Q: What does ωB97X-D3(BJ) give for gaseous LaH3⁻ (doublet, anion of: lanthanum trihydride)?
A: The La–H distance (center to ligand) is 2.214 Å and the angle H-La-H is 110 °.

Task: estimate the r²SCAN result for an O atom (bonded to 1 In and 3 Zn; 3.71 Å from the defect) at an O vacancy (charge +2; the missing O was bonded to 1 In, 1 Ga and 2 Zn; nearest metals Zn at 1.8 Å, In at 2.3 Å, Zn at 2.5 Å, Zn at 3.0 Å and Ga at 3.1 Å) in amorphous In-Ga-Zn oxide (In:Ga:Zn = 1:1:2) (remark: such values missed their lab check; a learned potential made the glass; includes a lasting rearrangement of the glass).
Answer: oxygen-17 quadrupolar coupling C_Q -2.54 MHz and η (EFG) 0.74

Task: estimate the r²SCAN + T-matrix and Boltzmann transport result for aluminum-site silicon in α-aluminium oxide (defect charge +1, concentration 1e20 cm⁻³, carrier-phonon scattering not included) (remark: this method missed its lab check on dopants that give free carriers; the defect's scattering is probably a little low).
Answer: mean defect scattering rate of 2 THz phonons 0.019 ns⁻¹, mean defect scattering rate of 3 THz phonons 0.13 ns⁻¹, mean defect scattering rate of 4 THz phonons 0.57 ns⁻¹, mean defect scattering rate of 6 THz phonons 7.7 ns⁻¹, mean defect scattering rate of 8 THz phonons 32 ns⁻¹ and mean defect scattering rate of 12 THz phonons 55 ns⁻¹

Q: What does HSE06 give for a molybdenum interstitial defect in monoclinic hafnium dioxide in No. 14 (net magnetization 2 μB (q = +2), 1 μB (q = +1), metastable geometry for q = +1) (remark: such barriers missed their lab check, and real ones can be far lower)?
A: The classical activation energy for electron capture at charge +2, from the CC diagram is 0.51 eV and the Marcus barrier for electron capture in charge state +2 is 0.46 eV.

Q: What does ωB97X-D3(BJ) give for the reactant complex of the gas-phase ligand exchange MoO2Cl2 + AlH3 → MoH(O)2Cl + AlH2Cl (singlet)?
A: The entropy change from the isolated reactants at 298 K and 1 bar is -145.9 J/(mol K), the r_Mo–Al (extra reactant–reactant bond) is 2.81 Å, the MBO of the extra Mo–Al bond between the two reactants is 0.26, the r_O–Al (extra reactant–reactant bond) is 1.81 Å, the MBO of the extra O–Al bond between the two reactants is 0.75 and the sum of Hirshfeld charges on the atoms of the first reactant is -0.07 e.

Q: What does HISS give for an N vacancy with added O near the Si3N4/Si(001) interface (located in Si, interface 1 at a distance of 0.1 Å) (remark: one site in one model; shallow levels aren't counted)?
A: The stable defect charge at EF − EV = 0, with EV that of Si is 1 e and the q(EF = EC), Si is 0.00 e.

Task: estimate the RPBE ΔSCF on r²SCAN+rVV10 geometries result for a Ti atom (in I2Ti; bonded to 2 I, and to 4 Ir of the surface) of reacted TiI4 (split into I2Ti (on Ir) and 2 × I (on Ir)) on adsorbate-free Ir (111) facet (adsorption density 0.98 nm⁻²) (remark: not checked against measurements; other products may be lower; less sure for a transition metal in a compound).
Answer: core-level Ti 2p3/2 binding-energy shift (relative to Ti bonded to 4 I in gaseous titanium tetraiodide, after adding the adsorbate-free surface's work function) -3.07 eV

Task: estimate the r²SCAN+rVV10 result for AlN (wurtzite), La content 16.7% of cation sites ((0001) film, equibiaxial strain +1%, one SQS realization (Al40La8N48), single polarization domain) (remark: this method missed its lab check).
Answer: effective d33 of a film clamped by its substrate, along the film normal 4.51 pm/V

Task: estimate the PBE0-D3(BJ)//ωB97X-D3(BJ) result for the gas-phase dissociative ionization e⁻ + AlH2(nPr) → AlH2⁺ + nPr + 2 e⁻ (remark: not checked against measurements).
Answer: Eth (thermochemical, 0 K) 10.32 eV

Q: What does a collision-limit estimate on CCSD(T)//PBE0-D3(BJ) give for the gas-phase reaction SnMe3(SMe) → SnMe3 + SMe (remark: not checked against measurements)?
A: The upper bound on log10(k∞/s⁻¹) at 200 °C is -15.0, the upper bound on log10(k∞/s⁻¹) at 300 °C is -9.2 and the upper bound on log10(k∞/s⁻¹) at 400 °C is -5.1.

Task: estimate the HSE06-D3(BJ)//r²SCAN+rVV10 with a ωB97M-V cluster correction result for the etch step (*Si)3Si(OH) + H2O(g) → (*Si)2Si(OH)2 + *SiH (H2O breaking the Si-Si back bond) on (111) surface of silicon with every outermost atom terminated by a single hydrogen atom (1.15 nm² supercell) (remark: r2SCAN+rVV10 missed its lab check on barriers).
Answer: E_act (adsorbed reactants → TS) 2.05 eV, transition state energy ETS referenced to the free reactants 1.64 eV and reverse barrier 1.88 eV

Task: estimate the LDA result for polar orthorhombic (Pca21) HfO2 with Mg on 3.12% of the cation sites and compensating vacancies on 1.56% of the O sites ((001) film at +2% biaxial strain, one quasi-random Hf31MgO63 cell) (remark: not checked against measurements).
Answer: a-axis lattice constant 5.277 Å, cell length b 5.075 Å and c-axis lattice constant 4.946 Å